First-principles data

At the r2SCANh level, PbZn26S27 in F-43m shows a volume of 20.1 Å^3/atom. According to DFT (LDA), kotulskite (PdTe) in P63/mmc has a bulk modulus K of 126 GPa.